DFT results

r2SCAN run on orthorhombic Al3MoTi2 in Cmmm finished: reflectance (450 nm) = 51 %, reflectance (550 nm) = 53 %, reflectance (633 nm) = 55 %, reflectance (650 nm) = 55 %
r2SCAN run on monoclinic Ga2Zn3Sr2 in C2/m finished: states at the Fermi level per eV per atom of its element (Sr 4d) = 0.80, states at the Fermi level per eV per atom of its element (Zn 3d) = 0.010, states at the Fermi level per eV per atom of its element (Ga 4s) = 0.037, states at the Fermi level per eV per atom of its element (Ga 4p) = 0.65
r2SCAN run on Pd3Au13 in Amm2 finished: states at the Fermi level = 0.30 per eV per atom
r2SCAN run on orthorhombic ordered Hf2.5Ti2.5Ge3 in Amm2 finished: electrons per atom (filled shells, Hf 5d) = 3.1, band centre from the Fermi level (filled shells, Hf 5d) = -2.26 eV, electrons per atom (filled shells, Ti 3d) = 2.9, band centre from the Fermi level (filled shells, Ti 3d) = -1.58 eV, electrons per atom (filled shells, Ge 4s) = 1.3, band centre from the Fermi level (filled shells, Ge 4s) = -9.32 eV
r2SCAN+rVV10 run on C26H42N4 in P-1 finished: nearest neighbours (C–H) = 1.08 Å, nearest neighbours (C–C) = 1.39 Å, nearest neighbours (C–N) = 1.42 Å
r2SCAN+rVV10 run on YGaTe2 in R-3m finished: calculated band gap = 0.00 eV
r2SCAN run on LaPd4S2 in P42/mnm finished: states at the Fermi level per eV per atom of its element (La 5d) = 0.22, states at the Fermi level per eV per atom of its element (La 4f) = 0.051, states at the Fermi level per eV per atom of its element (Pd 4d) = 0.52, states at the Fermi level per eV per atom of its element (S 3p) = 0.32
r2SCAN run on tetragonal ThCaNa2F8 in I-4m2 finished: mean Bader basin volume (Na) = 8.2 Å³, mean Bader basin volume (Ca) = 11.4 Å³, mean Bader basin volume (Th) = 17.1 Å³, mean Bader basin volume (F) = 15.2 Å³